Computed values

| compound | space group | system | theory | remark | result |
|---|---|---|---|---|---|
| anatase TiO2 | I41/amd, tetragonal | molybdenum atom occupying a titanium lattice site (MoTi) | HSE06 hybrid DFT | a further charge may be stable | maximum stable charge state, q_max 2 e |
| cubic perovskite SrTiO3 | - | gallium atom occupying a titanium lattice site (GaTi) | DD-RSH-CAM | this method missed its lab check | maximum stable charge state, q_max 1 e; minimum stable charge state -1 e |
| rhombohedral MoS2 | - | vanadium atom occupying a molybdenum lattice site | HSE06 hybrid DFT | this method missed its lab check | maximum stable charge state, q_max 0.00 e; minimum stable charge state -1 e |
| MgZnSe2 | P-4m2, tetragonal | interstitial hydrogen (H_i), ordered phase of the alloy | r2SCAN+rVV10 with HSE06 band edges | a lower state may be missing | maximum stable charge state, q_max 1 e; minimum stable charge state -1 e |
| α-Bi2Te3 | - | phosphorus atom occupying a tellurium lattice site (PTe), Wyckoff position 6c, coordinated by 3 Bi and 2 Te at 3.36 Å on average | r2SCAN+rVV10 with HSE06 band edges | this method missed its lab check | maximum stable charge state, q_max 0.00 e; minimum stable charge state -1 e |
| Ga3AlP4 | P-43m, cubic | interstitial platinum (Pt_i), ordered phase of the alloy | HSE06 hybrid DFT | a lower state may be missing; this method missed its lab check | maximum stable charge state, q_max 1 e; minimum stable charge state 0.00 e |
| InAl3P4 | P-43m, cubic | interstitial silicon (Si_i), ordered phase of the alloy | HSE06 hybrid DFT | a lower state may be missing; the guest may have taken a host atom's site; a further charge may be stable; this method missed its lab check | maximum stable charge state, q_max 4 e |
| cubic AlSb | - | interstitial gold (Au_i) | DD-RSH-CAM | a lower state may be missing; this method missed its lab check | maximum stable charge state, q_max 1 e; minimum stable charge state -1 e |
| GaAlSb2 | P-4m2, tetragonal | nickel atom occupying a gallium lattice site (NiGa), ordered phase of the alloy | HSE06 hybrid DFT | this method missed its lab check | maximum stable charge state, q_max 0.00 e |
| zincblende ZnS | - | interstitial lithium (Li_i) | DD-RSH-CAM | a lower state may be missing; this method missed its lab check | maximum stable charge state, q_max 1 e; minimum stable charge state 0.00 e |
| Al8SbAs7 | F-43m | Sn on Al's site, an ordered alloy, on the 16e site with 4 As neighbours at a mean 2.48 Å | DD-RSH-CAM | a further charge may be stable; this method missed its lab check | maximum stable charge state, q_max 1 e; minimum stable charge state 0.00 e |
| A-type La2O3 | - | cobalt atom occupying a lanthanum lattice site (CoLa) | DD-RSH-CAM | a further charge may be stable; this method missed its lab check | maximum stable charge state, q_max 3 e; minimum stable charge state -4 e |
| zinc-blende CdS | F-43m | interstitial Au | r2SCAN with HSE06 band edges | a lower state may be missing | maximum stable charge state, q_max 1 e; minimum stable charge state 0.00 e |
| ScAl7N8 | Cm | Ca on Al's site, an ordered alloy, on the 2a site with 4 N neighbours at a mean 1.91 Å | r2SCAN with HSE06 band edges | a further charge may be stable; this method missed its lab check | maximum stable charge state, q_max 0.00 e; minimum stable charge state -1 e |
| ZrO2 | Pca21, orthorhombic | zinc atom occupying a zirconium lattice site (ZnZr) | HSE06 hybrid DFT | - | maximum stable charge state, q_max 2 e; minimum stable charge state -2 e |
| alpha-quartz GeO2 | P3121 | interstitial Pd | HSE06 hybrid DFT | a lower state may be missing; this method missed its lab check | maximum stable charge state, q_max 3 e; minimum stable charge state -1 e |
| monoclinic HfO2 | - | strontium atom occupying a hafnium lattice site (SrHf) | r2SCAN with HSE06 band edges | a further charge may be stable | maximum stable charge state, q_max 0.00 e |
| ferroelectric LiTaO3 | R3c, rhombohedral | hafnium atom occupying a tantalum lattice site (HfTa) | HSE06 hybrid DFT | the carriers may be the host's own; a charge may not be stable | maximum stable charge state, q_max 3 e |
| rocksalt PbSe | - | interstitial magnesium (Mg_i) | DD-RSH-CAM | a further charge may be stable; a lower state may be missing; this method missed its lab check | maximum stable charge state, q_max 2 e; minimum stable charge state 0.00 e |
| MgZnO2 | Pmc21, orthorhombic | yttrium atom occupying a magnesium lattice site (YMg), ordered phase of the alloy | DD-RSH-CAM | a further charge may be stable; this method missed its lab check | maximum stable charge state, q_max 1 e; minimum stable charge state 0.00 e |
| HfZrO4 | P21, monoclinic | rhenium atom occupying a hafnium lattice site (ReHf), ordered phase of the alloy | DD-RSH-CAM | a further charge may be stable | maximum stable charge state, q_max 3 e; minimum stable charge state -5 e |
| Zn4SeS3 | P-43m, cubic | erbium atom occupying a zinc lattice site (ErZn), ordered phase of the alloy | DD-RSH-CAM | the carriers may be the host's own; a further charge may be stable; this method missed its lab check | maximum stable charge state, q_max 1 e |
| InAl7N8 | Cm, monoclinic | calcium atom occupying an aluminum lattice site (CaAl), ordered compound, not a random alloy, Wyckoff site 2a, 4 × N at d_avg = 1.91 Å | HSE06 hybrid DFT | a further charge may be stable; not checked against measurements | maximum stable charge state, q_max 1 e |
| ordered inverse spinel Zn2SnO4 | P4122, tetragonal | lanthanum atom occupying a tin lattice site (LaSn) | DD-RSH-CAM | the carriers may be the host's own; a charge may not be stable; this method missed its lab check | maximum stable charge state, q_max 1 e |